Computed values

Ga₈BiSe₇ (space group P3̄m1, No. 164), intermediate pair configuration by r²SCAN+D3(BJ) => minimum Bi–Bi separation 5.036 Å
Hg₁₃Bi₂Se₉Te₆ (space group P1, No. 1), near configuration by r2SCAN => minimum Bi–Bi separation 3.105 Å